- rhombohedral Sn₃Li₄O₈ (space group R3̄m, no. 166): r²SCAN formation energy -1.97 eV per atom